monoclinic hafnium oxide, W–C defect pair (W_{Hf}–C_{O}), charge -1, spin 1/2, on the O site with 4 Hf at a mean 2.20 Å, about C1 symmetry, nucleus: W with 1 C at 1.85 Å and 6 O at 2.00 to 2.71 Å, part of the defect and with the most spin by PBEsol on HSE06 geometries (remark: transition-metal guests' couplings missed their lab check; the orbital term is left out, and may be large; the isotropic part lacks core polarization) → b(¹⁸³W) (hyperfine tensor with A∥ = a + 2b) -31.9 MHz
oxygen-vacancy–nitrogen complex near the interface of an amorphous HfO2 film on amorphous Al2O3, in the amorphous Al2O3, 0.1 Å away from interface 1 by HSE06 (remark: one site in one model) → net spin moment of the cell at charge 0 1 μ_B, nearest-neighbor distance of the N atom, to Al, charge state 0 1.856 Å, IAO charge of the N atom, charge state 0 -0.74 e, highest Hirshfeld atomic spin density, on N, q = 0 0.71 μ_B
SiH2I2 adsorbed on Si-terminated NbSi2(10-12) with 13.7 × 10¹⁴ atoms/cm² of predeposited Si, slab cell with a surface area of 1.53 nm² by RPBE//rev-vdW-DF2 (remark: the same calculation in rev-vdW-DF2 missed its lab check on clean surfaces; an adsorbate has partly split; an adsorbed state may be short-lived; it may split as it lands; the layer has a lower arrangement that the search missed; it binds differently on the clean surface) → adsorption energy difference from the bare surface (positive if weaker) 0.65 eV
arsenic on the silicon site near the SiO2/Si3N4 interface, distance to interface 2 = 1.1 Å, in a-SiO2, nearest neighbors 1 × N, 3 × O by HSE06 (remark: one site in one model) → net spin moment of the cell at charge +1 0.00 μ_B, nearest-neighbor distance of the As atom, to O, charge state +1 1.686 Å, IAO charge of the As atom, charge state +1 2.03 e
Mo3Si (trimolybdenum silicide) (Pm-3n), vacancy-mediated migration of Ti, substitutional on the Mo site, paired with V_Mo by PBEsol on r2SCAN geometries (remark: not checked against measurements; activation energies built on it missed their lab check) → migration barrier in all three dimensions 3.18 eV, maximum saddle-point energy of the dopant-moving jumps, with the lowest dopant–vacancy pair as zero 3.00 eV
Al2Sc (Fd-3m), suspended (111)-oriented film, 0.65 nm in thickness,, 5 atomic layers thick, terminated on each side by Al 1.64 Å above the next Sc plane before relaxation, current in the [1-21] direction at 300 K by r²SCAN (remark: not checked against measurements; very sensitive to the Fermi level) → ballistic conductance per unit width at E − EF = -0.2 eV 5.59 G₀/nm, ballistic conductance per unit width at E − EF = -0.1 eV 5.67 G₀/nm, ballistic conductance per unit width at E − EF = +0.1 eV 2.55 G₀/nm, ballistic conductance per unit width at E − EF = +0.2 eV 2.76 G₀/nm
vacant O site with 2 N occupying 2 adjacent O sites, near the amorphous SiO2/amorphous InGaZnO4 interface, in the amorphous InGaZnO4, 1.3 Å away from interface 1 by HSE06 (remark: one site in one model; the glass itself may hold the carrier; the defect moves or rebonds away from this site; includes a wider rearrangement of the stack; an unsure charge correction; this method missed its lab check) → (+6/+5) charge transition level above the a-InGaZnO4 VBM 0.99 eV, (+6/+3) charge transition level above the a-InGaZnO4 VBM 1.63 eV, (+5/+2) charge transition level above the a-InGaZnO4 VBM 1.79 eV
HfO2/SiO2/Si0.5Ge0.5(001) (channel strained to Si), Si atom (bonded to 3 O at 1.62 to 1.67 Å and 1 Si at 2.50 Å; 1.4 Å from the defect's centre; 2.4 Å into the amorphous SiO2 from the Si0.5Ge0.5/SiO2 interface at the channel's upper face) at an O vacancy (charge 0; 2.3 Å into the amorphous SiO2 from the Si0.5Ge0.5/SiO2 interface at the channel's upper face) in a stack by PBEsol ΔSCF on HSE06 geometries (remark: atoms' shifts narrowly missed their lab check; one small model of the interface; the alloy is an ordered stand-in; the frozen core made Si's shifts 12% too large in test molecules; includes this model's interface dipole) → ΔEB(Si 2p) with respect to the mean EB inside the Si0.5Ge0.5 without the defect 2.80 eV, initial-state contribution to the Si 2p core-level shift relative to the mean line position inside defect-free Si0.5Ge0.5 1.33 eV, contribution of final-state effects to the silicon 2p XPS peak shift from the mean position inside the Si0.5Ge0.5 without the defect 1.47 eV
hydroxylated α-cristobalite SiO2(101) (single silanols, 4.9 OH/nm²), reaction O-Sn(NMe2)3* + H2S → O-Sn(NMe2)2(SH)* + HNMe2 (co-reactant's ligand exchange; following O-H* + Sn(NMe2)4 → O-Sn(NMe2)3* + HNMe2; the grafted Sn is bonded to one O of the surface), A_cell = 1.63 nm² by transition-state theory on RPBE//r2SCAN+rVV10 (remark: r2SCAN+rVV10 missed its lab check on barriers; this method's largest rise lies between other states) → log10 of the reaction rate per free site (s⁻¹) from the gas phase at 1 Torr and 100 °C -2.6, log10 of the reaction rate per free site (s⁻¹) from the gas phase at 1 Torr and 200 °C -1.8, log10 of the reaction rate per free site (s⁻¹) from the gas phase at 1 Torr and 300 °C -1.2, log10 of the reaction rate per free site (s⁻¹) from the gas phase at 1 Torr and 400 °C -0.8
HfZrO4 (HZO) (Pc), O–Ta defect pair (O_{i}–Ta_{Hf}), polar orthorhombic phase, alternating Hf/Zr (001) layers, charge state +1, O site coordinated by 2 Zr (2.04–2.16 Å) and 1 Hf (2.13 Å) by r²SCAN → atoms-in-molecules (AIM) charge of one zirconium atom 2.7 Å from the defect's center 2.66 e, atoms-in-molecules (AIM) charge of one zirconium atom 2.9 Å from the defect's center 2.67 e, average Bader charge of 2 O atoms 3.2 Å from the defect center -1.31 e, atoms-in-molecules (AIM) charge of one oxygen atom 3.3 Å from the defect's center -1.34 e, atoms-in-molecules (AIM) charge of one oxygen atom 3.4 Å from the defect's center -1.31 e, atoms-in-molecules (AIM) charge of one hafnium atom 3.5 Å from the defect's center 2.68 e
Mo substituting for Ru at the coincidence interface of RuAl(110) with O-terminated α-quartz SiO2(0001), one solute atom per 1.26 nm², matched at 10:6 surface cells, rotated by 0°, SiO2 strained by 1.1% and -1% by r²SCAN (remark: not checked against measurements; an idealized interface, with no sites tried inside the SiO2; the partner has distorted; may not be fully relaxed; the host has moments that may be an artifact; the interface was relaxed in a higher electronic state; the conductor would break within itself first; the fracture surfaces are metastable; the bare oxygen-rich face may have a lower form) → substitutional-solute segregation energy to the RuAl fracture surface from bulk RuAl (negative for favorable segregation) -2.00 eV
AbA–BcB–CaC–BcB–CbC-stacked 5-layer MoS2 slab, site letters run upward through the stack, cations lowercase and anions uppercase by optB86b-vdW (remark: not checked against measurements; this method probably binds layers somewhat too strongly) → binding energy per interface between layers 25.26 meV Å⁻²